First-principles data

According to MACE-MPA-0 (machine-learned potential), HfTa2Ge2 (P4/mbm) has a stiffness matrix element C44 of 116.3 GPa, a VRH Poisson's ratio of 0.300, a longitudinal sound velocity vl (polycrystalline) of 4.702 km s⁻¹, an aggregate shear-wave velocity VS of 2.513 km s⁻¹ and a Debye temperature from elastic wave velocities of 323.5 K. At the DFT-HSE06 level, Ni5Si (P-62m) shows an electronic DOS in a window of about ±0.2 eV centered on the Fermi energy of 0.578 states/eV per atom. According to DFT-PBEsol, Ru3RhCo3 (R3m) has a ΔHf of 0.16 eV per atom. At the DFT-r2SCAN level, neutral Vac_Ti in Fr4TiSe4 (I-42m) (cell size N_atoms = 36) shows a total spin moment per cell of 4 μB. At the DFT-r2SCAN level, the (010) facet of LaCuO3 (Pbcm) (film thickness 12.6 Å) shows a γ_surf of 1.05 J m⁻². At the AM05 level, Ru (R-3m) shows an electronic DOS in a window of about ±0.2 eV centered on the Fermi energy of 0.861 states/eV per atom and an average vF of 5.421 10⁵ m/s. According to PBEsol+D3(BJ), BeZnTeSe (Pmc2_1) has an electron effective mass of 0.30 m0. According to DFT-PBEsol, the (10-10) facet of MnPtF6 (R-3) (film thickness 4.5 Å) (remark: not the ground state) has an electron affinity of 6.91 eV. According to DFT-r2SCAN, Y4Al2O (I4/mmm) has a cell volume per atom of 24.1 Å³/atom. According to DFT-PBEsol, Sr4ZnHg3O8 (R-3m) has a hole conductivity effective mass (directional harmonic mean) of 1.239 m0 and a formation energy referenced to the R-3m phases of SrZnO2 and SrHgO2 of 6.417 meV atom⁻¹. According to DFT-r2SCAN, Co2NiCuAl4 (Pmm2) has an electronic DOS in a window of about ±0.4 eV centered on the Fermi energy of 0.382 states/eV per atom. According to HSE06+D3, Te2O3F2 (P-1) has a computed energy band gap of 4.81 eV. According to DFT-PBEsol, the (110) surface of InBN2 (I-42d) (6.3 Å film) has an ionization potential (IP) of 4.94 eV. According to SevenNet-0 (machine-learned potential), YZrBi (I4/mmm) (remark: without LO-TO splitting) has an ω_max(Γ) of 149 cm⁻¹. According to DFT-PBEsol, SrAu2Ge2 (P4/nmm) has an electronic DOS in a window of about ±0.2 eV centered on the Fermi energy of 0.415 states/eV per atom. According to HSE12s, PdNi2Ge4 (R-3m) has an electronic DOS in a window of about ±0.4 eV centered on the Fermi energy of 0.270 states/eV per atom.